CCSD(T)//PBE0-D3(BJ) predicts that the gas-phase reaction AlH3(NMe3) → AlH3 + NMe3 has a bond dissociation enthalpy at 298 K of 138.4 kJ/mol. rev-vdW-DF2//r2SCAN+rVV10 gives the reaction GeH4 → GeH3* + H* (opening one of the surface's Si-O bonds) on dehydrated amorphous SiO2 with 1.4 free OH groups per nm² and strained, exposed Si atoms (simulation cell cross-section 1.45 nm²) (remark: r2SCAN+rVV10 missed its lab check on barriers; one patch of a glass that a learned potential made; the slab has a lower form) an activation barrier (from the adsorbed state) of 0.55 eV and a transition-state energy (relative to the separated reactants) of 0.27 eV.